1. FeBAs$_{2}$O$_{6}$ (C2/c, no. 15): r2SCAN+U+rVV10 closest B–O contact distance 1.47 angstrom, closest As–O contact distance 1.79 angstrom, closest Fe–O contact distance 2.00 angstrom